First-principles data

Ba-doped SrTiO3 perovskite (4 Ba replacing Sr per 8 f.u.), one quasi-random cell, (111) film at -2% biaxial strain, space group Cc, pseudocubic axes a ≤ b ≤ c, single domain at 0 K and fixed strain
functional: PBEsol
remark: the same calculation in r2SCAN+rVV10 missed its lab check; functionals disagree on whether it's polar; for one orientation of the dopants; seems to include a switch that may be irreversible; the cell is polar, so this may be a frozen ferroelectric's response; r2SCAN+rVV10 missed a lab check of how strain shifts anatase's soft mode; omits the quantum motion that keeps real SrTiO3 non-polar
through-thickness polarization induced by a 1 MV/cm field (polarity with the stronger response): 54.07 μC/cm2
stored energy density U (E = 1 MV/cm, out of plane, softer polarity): 3.34 J/cm³